| compound | space group | system | method | remark | result |
|---|---|---|---|---|---|
| PbSnTe2 | R-3m | (11-20) surface, 9.0 Å film | SCAN | - | electron affinity (EA) 3.88 eV |
| MgCd2STe2 | P3m1 | (11-20) surface, 6.6 Å film | HSE06 | - | valence band maximum below the vacuum level 6.11 eV |
| BiAs3Se6 | P21/m | Sb substituting for Se (site 2 of 6), 1 in 24 | OFR2 | - | calculated gap between the highest occupied and lowest unoccupied levels 0.000 eV |
| In$_{2}$Se$_{5}$ | C2/m | - | LDA | doubtful: it includes the strain energy of another functional's geometry | E$_{f}$ -0.30 eV atom⁻¹ |
| CaMgTe2O8 | P-3m1 | - | r2SCAN | - | crystal density 4.053 g/cm^3; ⟨d$_{NN}$⟩ 1.886 Å; cell length a 5.687 Å; lattice parameter c 6.548 Å; average distance between Te and its 4 nearest neighbours 1.813 Å |
| MnAgLi$_{2}$Cl$_{6}$ | P1 | substitutional selenium impurity at the chlorine site (site 5 of 6), dopant: Se, 16.7% | MGGAC | doubtful: the run may have ended in a false, metastable or unconverged electronic or spin state | net spin magnetic moment per cell 5 Bohr magnetons; largest local spin magnetic moment μ$_{spin}$ 4.037 Bohr magnetons |
| PtRh$_{2}$Nb | P4/mmm | substitutional tantalum impurity at the niobium site, 1 of 8 replaced | vdW-DF3-opt2 | - | density of states N(E) averaged over approximately E$_{F}$ ± 0.4 eV 0.585 states/eV per atom |
| Sc$_{4}$N$_{2}$O$_{3}$ | C2/m | - | r2SCAN | doubtful | orientationally averaged effective hole mass (harmonic average) 3.055 m_0 |
| Pt3Pd | P63/mmc | - | HSE06 | - | density of states N(E) averaged over approximately E$_{F}$ ± 0.2 eV 1.195 states/eV per atom |
| AlGa$_{3}$Pd$_{4}$La$_{2}$ | C222 | - | r2SCAN | - | density of states N(E) averaged over approximately E$_{F}$ ± 0.4 eV 0.622 states/eV per atom |
| Zr$_{2}$Se(11$\bar{2}$0) | P6$_{3}$/mmc | d$_{slab}$ = 6.9 Å | HSE06 | - | work function Φ 3.54 eV |
| GaZnCoRh | F$\bar{4}$3m | neutral gallium vacancy, 32-atom host supercell, chemical potentials taken from the elemental phases | PET-OMat-S (machine-learned potential) | - | formation energy E$_{f}$ 3.12 eV |
| WTiSi2C4 | P3m1 | (11-20) surface, 4.7 Å film | r2SCAN | - | density of states N(E) averaged over approximately E$_{F}$ ± 0.2 eV 0.160 states/eV per atom |
| Zr$_{2}$SiGeO$_{8}$ | I$\bar{4}$m2 | - | SCAN | - | E$_{f}$ -3.16 eV atom⁻¹ |
| CaO2 | C2/c | (010) surface, 7.1 Å film | TM | doubtful: the result may have an error that comes from the set-up or the analysis | electron affinity (EA) 2.69 eV |
| ScPt2Zn | I4/mmm | neutral Zn vacancy, 32-atom cell | HSE06 | - | density of states N(E) averaged over approximately E$_{F}$ ± 0.4 eV 0.243 states/eV per atom |